{"compound": "Y3Ni2Pd", "space_group": "P4/mmm", "method": "r²SCAN", "plasma frequency ωp [eV]": 5.73, "root-mean-square Fermi velocity [×10⁵ m/s]": 6.30, "interconnect figure of merit ρλ [×10⁻¹⁶ Ω m²]": 9.62, "lowest free-carrier plasma energy [eV]": 5.71, "highest plasma frequency ωp in any direction [eV]": 5.76, "ρλ along the most favorable axis [×10⁻¹⁶ Ω m²]": 9.45}